DFT results

formula & space group & case & theory & remark & result \\
\hline
Tl$_2$SCl$_4$IBr & #107 & - & MACE-MPA-0 (machine-learned potential) & without LO-TO splitting & ω$_{max}$(Γ) 271 cm⁻¹ \\
Ta2MoPd & P4/mmm & - & BEEF-vdW & - & (ρλ)_avg over directions 8.813 10⁻¹⁶ Ω m²; ρλ figure of merit for basal-plane transport 9.407 10⁻¹⁶ Ω m²; product of resistivity and electron mean free path along the c direction 7.824 10⁻¹⁶ Ω m²; ν$_{VRH}$ 0.345; polycrystalline P-wave velocity 4.671 km/s; transverse acoustic velocity v$_T$ in polycrystalline form 2.274 km/s \\
ZrWN & #74 & - & optB88-vdW & - & density of states within about 0.2 eV of the Fermi energy 0.433 states/eV per atom \\
Ge$_2$Si$_3$C$_3$ & #156 & +1.5% shear strain between [11-20] and [1-100] & GGA-PBEsol & without LO-TO splitting & ω$_{max}$(Γ) 800 cm⁻¹ \\
ZnCd$_2$Se$_3$ & #156 & - & GGA-PBEsol & - & formation energy per atom -0.6 eV/atom \\
Li3TaSSe3 & R3m & - & TM & doubtful: it includes the strain energy of another functional's geometry & formation energy per atom -1.0 eV/atom \\
ordered Na$_2$Se$_{0.25}$S$_{0.75}$ & #221 & - & GGA-PBEsol & - & CBM effective mass 0.27 m₀ \\
ordered Sr$_{0.75}$Ca$_{0.25}$Br$_2$ & #139 & -1.5% uniaxial strain along [001] & HSE & - & calculated band gap 5.1 eV \\
TiMoCu & P4/nmm & +0.75% biaxial strain in the (100) plane & HSE & - & calculated band gap 0.0 eV \\
BaZn$_2$AgSi & #107 & - & HSE & - & calculated band gap 0.0 eV \\
NaBiSSe & #160 & - & SCAN+rVV10 & - & calculated direct gap E$_g$,dir 1.601 eV \\
ordered Sc$_{0.5}$In$_{0.5}$N & #156 & - & DFT-LDA & - & calculated direct gap E$_g$,dir 1.658 eV \\
TaIrCu & Imm2 & - & HSE & - & density of states within about 0.2 eV of the Fermi energy 0.392 states/eV per atom; mean Fermi speed 6.169 10⁵ m/s \\
Mg$_3$PBr$_3$ & #221 & - & PET-OMAD-S (machine-learned potential) & - & polycrystalline P-wave velocity 5.207 km/s; transverse acoustic velocity v$_T$ in polycrystalline form 3.135 km/s; Θ$_D$ (elastic) 366.1 K \\
ordered Ta$_{0.25}$Nb$_{1.75}$Pt & #107 & - & GGA-PBEsol & - & volume 17 Å³/atom \\
Hf$_3$C & #71 & - & MS1 & - & formation energy per atom -0.4 eV/atom \\